r2SCAN+SOC run on Ag₈Cu [P3̄m1, No. 164], neutral copper-on-silver antisite (CuAg) (site 4 of 4), 36-atom supercell finished: electronic density of states near the Fermi level (within about 0.4 eV) = 0.256 states/eV per atom